Simulation summary

compound & space group & method & result \\
\hline
triclinic C13H12AgN3O3 & P-1 & r²SCAN+rVV10 & calculated least direct gap 2.04 eV \\
orthorhombic Sc4C2PH & Cmcm & HSE06 & calculated least direct gap 0.39 eV; calculated band gap with spin-orbit coupling 0.39 eV; calculated least direct gap with spin-orbit coupling 0.39 eV \\
orthorhombic Sr2ZnBiSb & Cmc21 & r²SCAN+rVV10 & calculated least direct gap 0.50 eV; calculated band gap with spin-orbit coupling 0.16 eV \\
monoclinic TlFe2PdCl8 & C2/m & HSE06 & calculated least direct gap 1.58 eV \\
trigonal HgNp2Br6 & P-31m & HSE06 & calculated least direct gap 3.21 eV \\
tetragonal YPaV2O8 & I-4m2 & HSE06 & calculated least direct gap 1.57 eV; calculated band gap with spin-orbit coupling 1.47 eV \\
orthorhombic NiCo3O8 & Cmc21 & HSE06 & calculated least direct gap 1.89 eV \\
orthorhombic TlUTeO6 & Imma & r²SCAN & calculated least direct gap 0.82 eV; calculated band gap with spin-orbit coupling 0.71 eV \\